GaLi2Pd in F-43m, cubic by vdW-DF2 → volume 15.6 Å³/atom
TiNbN2 in P4/mmm by DFT-PBEsol → volume 9.9 Å³/atom